r2SCAN+D3(BJ) predicts that W2MoS5Se [Cm] has a volume of 18 Å³/atom.
PBEsol+DMFT gives orthorhombic VMo₂TaS₈ [Pmm2] a theoretical electronic band gap of 0.0 eV.